r2SCAN meta-GGA predicts that Co_{Zr} in tetragonal BaZrO3 (barium zirconate) (I4/mcm, tetragonal) (sublattice concentration 1/6) has a substitution energy of 9.38 eV. PET-OMat-S (machine-learned potential) predicts that Sn_{Bi} (12-fold site) in tetragonal Ba2GaBi5 (I4mm, tetragonal) (sublattice concentration 1/20) has a substitution energy of -0.09 eV. HSE06 hybrid DFT gives a (110) slab of cubic YPdAuIn (F-43m, cubic) (film 9.6 angstroms in thickness) a work function of 3.55 eV. DFT (PBEsol) predicts that Si substituting for P in NaInP (C2/m) (1 in 12) (remark: doubtful) has a substitution energy of 1.44 eV. DFT (PBEsol) predicts that triclinic PdSi7O16 (P1, triclinic) (middle one of the dopant pairs) (remark: doubtful: the cells may differ in a second way, such as a distortion that only some of them made, so their differences needn't come from the stated change) has an interaction energy of the pair (negative for attraction) of -0.025 eV. OFR2 gives monoclinic Fe2Co3Ga (P2/m, monoclinic) a net magnetic moment of 1.65 μB/atom. SevenNet-0 (machine-learned potential) gives orthorhombic NbW (Cmmm, orthorhombic) a formation energy of -0.13 eV/atom. optB88-vdW predicts that a neutral In-on-Al antisite (next to 4 P) in In5Al2P4Sb3 (Cm) (42-atom cell, from the pure elements) (remark: doubtful: it includes the strain energy of another functional's geometry) has a formation energy of 0.66 eV.